At the DFT (r2SCAN) level, CsMgH3 (R-3m) shows a mean atomic volume of 16.6 Å³/atom. According to DFT (r2SCAN), hexagonal I1 Na3 O4 W1 (P63mc, hexagonal) has a total magnetic moment per atom of 0.00 μB/atom.